DFT results

rev-vdW-DF2 predicts that SnCl4 adsorbed on bare W(110) (coverage 0.88 per nm², reacted: split into Sn (on W) and 4 × Cl (on W), 4 Sn-Cl bonds opened) (remark: the same calculation in r2SCAN+rVV10 missed its lab check) has a reactive adsorption energy from the gas (negative if exothermic) of -7.68 eV.

r2SCAN+rVV10 gives CO2 on an amorphous Al2O3 film surface with [OH] = 7.2 nm⁻² (coverage 0.90 per nm², reacted: CHO3 (with OH from the surface, on Al)) (remark: not checked against measurements; one small patch, and a learned potential made the glass; the surface is metastable, as it has a lower form; other products may be lower) a reactive adsorption energy from the gas (negative if exothermic) of -0.72 eV.

r2SCAN+rVV10 gives NH on 1 ML fcc-site H preadsorbed on Ru(0001) (coverage 0.99 per nm², reacted: NH2 (with H from the surface, on Ru)) (remark: not checked against measurements; other products may be lower) a reactive adsorption energy from the gas (negative if exothermic) of -4.25 eV.

r2SCAN+rVV10 predicts that MoO2Cl2 adsorbed on bare wurtzite ZnO(10-10) (coverage 0.75 per nm², reacted: split into MoO2Cl (on O and Zn) and Cl (on Zn), 1 Mo-Cl bond opened) (remark: not checked against measurements; other products may be lower) has a reactive adsorption energy from the gas (negative if exothermic) of -3.28 eV.

optB88-vdW gives clean C54-TiSi2(001) with adsorbed SiH3Cl (coverage 0.64 per nm², reacted: split into SiH3 (on Si and Ti) and Cl (on Ti), 1 Si-Cl bond opened) (remark: not checked against measurements; the thin slab distorts; the surface is metastable, as it has a lower form; other products may be lower) a reactive adsorption energy from the gas (negative if exothermic) of -2.31 eV.

HSE06-D3//r2SCAN+rVV10 gives hexafluoroacetylacetone (enol) adsorbed on Si(100)-(2×1), with one OH and one H on each dimer, and every OH on the same side of the row (coverage 0.85 per nm², reacted: 1 of its O on 1 Si, 1 of its C on 1 Si, inserted into a surface bond, and in the adsorbate 1 O-H bond opened and 1 O-H bond formed, and in the surface 1 Si-Si bond opened) (remark: not checked against measurements; other products may be lower) a reactive adsorption energy from the gas (negative if exothermic) of -1.45 eV.

rev-vdW-DF2//r2SCAN+rVV10 predicts that GaMe3 adsorbed on fluorinated bixbyite In2O3(111), with 10.1 F per nm² (coverage 0.56 per nm², reacted: split into GaC2H6 (on F) and CH3 (on In), 1 Ga-C bond opened) (remark: not checked against measurements; one of several forms of this termination; other products may be lower) has a reactive adsorption energy from the gas (negative if exothermic) of -2.22 eV.

r2SCAN+rVV10 predicts that RuO4 adsorbed on bare Ge(100), with buckled dimers (p(2×2)) (coverage 0.78 per nm², reacted: its Ru on 1 Ge, 3 of its O on 1 Ge, 1 of its O on 2 Ge, inserted into a surface bond, and in the surface 2 Ge-Ge bonds opened) (remark: this method missed its lab check; other products may be lower) has a reactive adsorption energy from the gas (negative if exothermic) of -3.58 eV.

r2SCAN+rVV10 predicts that SiH(NMe2)3 adsorbed on bare Rh(111) (coverage 1.01 per nm², reacted: split into SiC6H18N3 (on Rh) and H (on Rh), 1 Si-H bond opened) (remark: this method missed its lab check; other products may be lower) has a reactive adsorption energy from the gas (negative if exothermic) of -3.69 eV.

RPBE-D3//r2SCAN+rVV10 gives atomic N adsorbed on chlorinated rutile TiO2(110), with 2.6 terminal Cl and 2.6 bridging Cl per nm² (coverage 0.87 per nm², reacted: NCl (with Cl from the surface, on Ti)) (remark: not checked against measurements; depends on the slab's thickness; other products may be lower) a reactive adsorption energy from the gas (negative if exothermic) of -2.05 eV.

rev-vdW-DF2//r2SCAN+rVV10 gives CF2 adsorbed on hydroxylated β-Ga2O3(010), with 5.8 terminal OH and 5.8 bridging OH per nm² (coverage 0.73 per nm², reacted: CHOF2 (with OH from the surface, on Ga)) (remark: not checked against measurements; other products may be lower) a reactive adsorption energy from the gas (negative if exothermic) of -1.91 eV.

vdW-DF2 predicts that adsorbed B2H6 on clean Pnma NiSi(010), with b the shortest cell edge (coverage 0.89 per nm², reacted: split into B2H5 (on Ni and Si) and H (on Si), 1 B-H bond opened) (remark: not checked against measurements; the thin slab distorts; the surface is metastable, as it has a lower form; other products may be lower) has a reactive adsorption energy from the gas (negative if exothermic) of -0.56 eV.

HSE06-D3//r2SCAN+rVV10 predicts that HNEtMe adsorbed on α-cristobalite SiO2(101) with 4.9 single silanols per nm² (coverage 0.61 per nm², reacted: C3H10N (with H from the surface, unbound)) (remark: the same calculation in r2SCAN+rVV10 missed its lab check; other products may be lower) has a reactive adsorption energy from the gas (negative if exothermic) of -0.96 eV.

HSE06-D3//r2SCAN+rVV10 gives SiCl4 on bare beta-Si3N4(0001) (coverage 0.67 per nm², reacted: split into SiCl3 (on N and Si) and Cl (on Si), 1 Si-Cl bond opened) (remark: not checked against measurements; the surface is metastable, as it has a lower form; other products may be lower) a reactive adsorption energy from the gas (negative if exothermic) of -3.67 eV.

ωB97M-V//r2SCAN+rVV10 predicts that adsorbed HCl on clean AlN(10-10) (coverage 1.08 per nm², reacted: split into Cl (on Al) and H (on N), 1 Cl-H bond opened) (remark: not checked against measurements) has a reactive adsorption energy from the gas (negative if exothermic) of -3.49 eV.

r2SCAN+rVV10 predicts that SiH4 adsorbed on bare rutile-phase SnO2(110) (coverage 0.78 per nm², reacted: split into SiH3 (on O) and H (on O), 1 Si-H bond opened) (remark: not checked against measurements; electrons probably enter the slab's conduction band, so it's sensitive to the cell and method; depends on the slab's thickness; other products may be lower) has a reactive adsorption energy from the gas (negative if exothermic) of -2.98 eV.

ωB97M-V//r2SCAN+rVV10 gives H2S adsorbed on the clean m-ZrO2(-111) surface (coverage 0.75 per nm², reacted: split into SH (on Zr) and H (on O), 1 S-H bond opened) (remark: not checked against measurements; other products may be lower) a reactive adsorption energy from the gas (negative if exothermic) of -1.58 eV.

rev-vdW-DF2 gives the HCl + bare TiN(111) (Ti-terminated) system (coverage 1.08 per nm², reacted: split into Cl (on Ti) and H (on Ti), 1 Cl-H bond opened) (remark: the same calculation in r2SCAN+rVV10 missed its lab check; other products may be lower) a reactive adsorption energy from the gas (negative if exothermic) of -4.41 eV.

rev-vdW-DF2 gives CF3 on bare CoSi2(111) terminated by a Si-Co-Si trilayer (coverage 0.91 per nm², reacted: split into CF2 (on Co and Si) and F (on Si), 1 C-F bond opened) (remark: not checked against measurements; other products may be lower) a reactive adsorption energy from the gas (negative if exothermic) of -3.25 eV.

vdW-DF2 gives MoOCl4 adsorbed on bare Ir(111) (coverage 0.98 per nm², reacted: split into MoOCl3 (on Ir) and Cl (on Ir), 1 Mo-Cl bond opened) (remark: the same calculation in r2SCAN+rVV10 missed its lab check; other products may be lower) a reactive adsorption energy from the gas (negative if exothermic) of -2.07 eV.

vdW-DF2 gives PH3 adsorbed on bare Co(0001) (coverage 1.19 per nm², reacted: split into PH2 (on Co) and H (on Co), 1 P-H bond opened) (remark: the same calculation in r2SCAN+rVV10 missed its lab check; other products may be lower) a reactive adsorption energy from the gas (negative if exothermic) of -0.91 eV.

r2SCAN+rVV10 gives ClF3 adsorbed on Si0.5Ge0.5(100) with OH on the Si and H on the Ge of each dimer, on alternate sides of the row (coverage 0.82 per nm², reacted: split into Cl (on Si) and 3 × F (on Si), 3 Cl-F bonds opened) (remark: not checked against measurements; one random arrangement of the alloy; other products may be lower) a reactive adsorption energy from the gas (negative if exothermic) of -11.49 eV.

RPBE-D3//r2SCAN+rVV10 gives Hf(NMe2)4 adsorbed on GaN(0001), with OH on three in four of the top Ga atoms and H2O on the rest (coverage 0.95 per nm², reacted: split into HfC6H19N3 (with H from the surface, on O) and C2H7N (with H from the surface, unbound), 1 Hf-N bond opened) (remark: not checked against measurements; the slab has an unscreened polarization field; the surface is metastable, as it has a lower form; other products may be lower) a reactive adsorption energy from the gas (negative if exothermic) of -3.06 eV.

HSE06-D3//r2SCAN+rVV10 predicts that AlMe2Cl adsorbed on bare diamond(100), with symmetric dimers (2×1) (coverage 0.99 per nm², reacted: split into AlCH2Cl (on C), CH3 (on C) and H (on C), 1 Al-C and 1 C-H bonds opened) (remark: the same calculation in r2SCAN+rVV10 missed its lab check; counts from the monomer, though the vapour can be largely dimers; other products may be lower) has a reactive adsorption energy from the gas (negative if exothermic) of -7.09 eV.

rev-vdW-DF2 gives N2O adsorbed on bare NiAl(110) (coverage 1.08 per nm², reacted: split into N2 (on Ni) and O (on Al and Ni), 1 N-O bond opened) (remark: the same calculation in r2SCAN+rVV10 missed its lab check; other products may be lower) a reactive adsorption energy from the gas (negative if exothermic) of -3.73 eV.

rev-vdW-DF2//r2SCAN+rVV10 predicts that MoO2Cl2 adsorbed on hydroxylated bixbyite Y2O3(111), with 3.1 bridging OH per nm² (coverage 0.52 per nm², reacted: split into MoO2Cl (on O and Y) and Cl (on Y), 1 Mo-Cl bond opened) (remark: not checked against measurements; other products may be lower) has a reactive adsorption energy from the gas (negative if exothermic) of -2.82 eV.

r2SCAN+rVV10 gives MoOCl4 adsorbed on the Mo(110)(2×1)-O surface with O in threefold hollows at 1/2 ML (coverage 0.89 per nm², reacted: split into MoOCl3 (on Mo and O) and Cl (on Mo), 1 Mo-Cl bond opened) (remark: not checked against measurements; other products may be lower) a reactive adsorption energy from the gas (negative if exothermic) of -3.76 eV.

HSE06-D3//r2SCAN+rVV10 predicts that HfCp(NMe2)3 adsorbed on amorphous HfO2 with 6.7 OH per nm² (coverage 0.84 per nm², reacted: split into HfC9H17N2 (on O) and C2H7N (with H from the surface, unbound), 1 Hf-N bond opened) (remark: not checked against measurements; one small patch, and a learned potential made the glass; other products may be lower) has a reactive adsorption energy from the gas (negative if exothermic) of -2.25 eV.

rev-vdW-DF2 predicts that SiH3Cl(ads) on bare cubic-phase TaN(100), distorted (coverage 0.65 per nm², reacted: split into SiH2 (on N and Ta), H (on Ta) and Cl (on Ta), 1 Si-H and 1 Si-Cl bonds opened) (remark: the same calculation in r2SCAN+rVV10 missed its lab check; the thin slab distorts; the surface is metastable, as it has a lower form; other products may be lower) has a reactive adsorption energy from the gas (negative if exothermic) of -2.26 eV.